Within HSE06 ΔSCF on r2SCAN geometries, an O atom (of a hydroxyl; neighbours Ga at 1.88 Å (which has 4 O), Ga at 1.88 Å (4 O); H at 1.015 Å; 1.01 Å from the defect) at interstitial H (charge +1; as a hydroxyl; nearest metals Ga at 2.4 Å, Ga at 2.6 Å, Zn at 2.6 Å, Ga at 2.6 Å and Zn at 3.2 Å) in amorphous gallium-zinc oxide (2:1 Ga:Zn) (remark: a learned potential made the glass; without the cell's charged background, about 0.2 eV higher per unit of positive charge) is found to have an O 1s chemical shift in binding energy, referenced to the average of all O sites in the defect-free film of 1.49 eV.